Calculated properties

carlfriesite (CaTe3O8), O-site Se (site 2 of 4), 1 out of 16 / HSE / substitution energy: 3.15 eV
TiHf3S8 (R-3m), Hf-site La, 1 out of 12 / HSE06+D3(BJ) / substitution energy: 1.55 eV
ScBaSi (P4/nmm), Si-site Sb, 1 out of 8 / r²SCAN / substitution energy: -0.93 eV
AuCs4HCl2 (P2/m), Cl-site O (site 1 of 2), 1 out of 8 / MACE-MPA-0 (machine-learned potential) / substitution energy: 1.52 eV
SnIn3AuSb (Pmm2), Sn-site Ga, 1 out of 4 / r²SCAN / substitution energy: -0.19 eV
CoTiSi4 (R-3m), Si-site Ni (6-fold site), 1 out of 16 / HSE (remark: doubtful: it includes the strain energy of another functional's geometry) / substitution energy: 1.08 eV
wolframite-type TaScO4, Ta-site Al, 1 out of 4 / r²SCAN / substitution energy: 5.61 eV
CuAgCo6 (C2/m), Co-site Ir (next to 2 Ag, 8 Co and 2 Cu), 1 out of 24 / r²SCAN (remark: doubtful: it includes the strain energy of another functional's geometry) / substitution energy: 0.01 eV